crystal; system; method; remark; ionisation potential shift relative to the clean slab (measured from the bulk valence band maximum, averaged over the two faces) [eV]
a free-standing (110) film of 8 cation layers cut from monoclinic (P21/c) HfO2; with 3 × (O replaced by NH) on each face per 38 Å² cell; one-shot HSE06 on r2SCAN+rVV10 orbitals and geometries; "not checked against measurements; sensitive to the arrangement of H"; -0.81